crystal & case & functional & distance from Co to As (the 4 nearest As) [Å] & stretching force constant between Co and As (the 4 nearest As) [eV/Å²] \\
\hline
Al1 As1 & cobalt dopant on an aluminum site, q = -1, 3 unpaired spins & HSE06 & 2.44 & 5.1 \\